Simulation summary

With r2SCAN meta-GGA, we obtain for an additional sodium atom in the amorphous Si4O5N2 matrix (charge +1, mean over cells' lowest sites) (remark: this method missed its lab check; a learned potential made the glass) a distance from Na to its nearest atom of 2.49 Å.